First-principles data

rhombohedral AlB3N4 (space group R3m, No. 160), (11-20)-oriented surface, slab thickness = 6.7 Å
functional: HSE12
calculated E_gap: 3.7 eV

tetragonal LiInMn4Rh6 (space group I4/mmm, No. 139)
functional: DFT-r2SCAN
D_calc: 9.349 g/cm³
⟨dNN⟩: 2.616 angstrom
lattice parameter a: 4.277 angstrom
lattice constant c: 18.62 angstrom
average nearest-neighbor distance around In (CN = 14): 2.867 angstrom
average nearest-neighbor distance around Li (CN = 14): 2.863 angstrom

CoNi2 (space group C2/c), (001) surface, 12.0 Å film
functional: DFT-PBEsol
specific surface energy: 2.4 J m-2

hexagonal Hf2ZnC (space group P63/mmc, No. 194)
functional: DFT-PBEsol
N(E) within ~0.4 eV of EF: 0.598 states/eV per atom

monoclinic RbKGe2H6 (space group Pm, No. 6)
functional: DFT (LDA)
average volume per atom: 15 Å^3/atom

tetragonal Co2ZrSi2 (space group I4/mmm, No. 139), Ag dopant on a Zr site, sublattice concentration 1/5
functional: MACE-MPA-0 (machine-learned potential)
substitution energy E_sub: 3.7 eV

tetragonal Hf5C4N (space group I4/m, No. 87), (100)-oriented surface, slab thickness = 10.9 Å
functional: DFT-HSE06
calculated E_gap: 0.0 eV

orthorhombic SnGe2Se2Te (space group Cmc21, No. 36)
functional: vdW-DF2
directionally averaged hole effective mass (harmonic mean): 0.150 mₑ

monoclinic B4P2AsSb (space group Cm, No. 8)
functional: DFT-PBEsol
remark: doubtful
me*: 0.30 mₑ

tetragonal Ni2ZrGe2 (space group P4/nmm, No. 129), Al dopant on a Ge site (5-fold site), sublattice concentration 1/16
functional: DFT-PBEsol
substitution energy E_sub: 0.6 eV

trigonal Sn3GeS3Se5 (space group P3m1, No. 156)
functional: DFT-PBEsol
calculated energy of the lowest unoccupied state relative to the highest occupied state: 0.071 eV

trigonal NbMo3Se4Te4 (space group P3m1, No. 156), I dopant on a Te site (site 2 of 4), 25% I-doped
functional: HISS
remark: doubtful: the average over energy may be far from the value at the Fermi level itself, and can even change the other way
N(E) within ~0.4 eV of EF: 0.096 states/eV per atom

tetragonal Ti5TaIn4 (space group P4/mmm, No. 123)
functional: DFT-r2SCAN
lattice parameter a: 2.978 angstrom
lattice constant c: 21.22 angstrom

C15 NbCr2
functional: r2SCAN+rVV10
N(E) within ~0.4 eV of EF: 1.041 states/eV per atom

MoAl12 (space group Im-3), V substituting for Mo, 1 in 4
functional: r2SCAN+SOC
remark: doubtful
N(E) within ~0.4 eV of EF: 0.350 states/eV per atom

monoclinic Ga4AlN3P2 (space group C2, No. 5)
functional: DFT-PBEsol
formation enthalpy: -0.5 eV per atom

rhombohedral Y2N (space group R-3m, No. 166), (11-20)-oriented surface, slab thickness = 8.7 Å
functional: MS0
remark: doubtful: it includes the strain energy of another functional's geometry
specific surface energy: 1.3 J m-2

tetragonal Li2BaAs2 (space group I4/mmm, No. 139), (100)-oriented surface, slab thickness = 13.5 Å
functional: HSE03
IP: 2.9 eV

Cd4HgTeSSe3 (space group Pm)
functional: DFT-PBEsol
remark: doubtful: the k-mesh, or the interpolation on it, may be too coarse
lattice parameter a: 7.512 angstrom
lattice parameter b: 4.336 angstrom

La2WMoC3 (space group Cm)
functional: DFT-PBEsol
average volume per atom: 16 Å^3/atom

tetragonal UCu2Ge2 (space group I4/mmm, No. 139), Si dopant on a Ge site, sublattice concentration 1/10
functional: DFT-PBEsol
lattice parameter a: 3.964 angstrom
lattice constant c: 10.25 angstrom
mean distance between the dopant and its 5 nearest neighbours: 2.345 angstrom
ΔV/V (per-atom volumes): -0.686 %

cubic RuCuAl2 (space group Fm-3m, No. 225), (110)-oriented surface, slab thickness = 6.3 Å
functional: BEEF-vdW
work function φ: 4.9 eV

orthorhombic Ag2SiTe3 (space group Cmc21, No. 36)
functional: DFT-r2SCAN
average volume per atom: 30 Å^3/atom

tetragonal Rb2NaMnF6 (space group I4/mmm, No. 139)
functional: DFT-r2SCAN
calculated width of the largest electronic gap close to EF: 1.505 eV
calculated energy of the lowest unoccupied state relative to the highest occupied state: 1.128 eV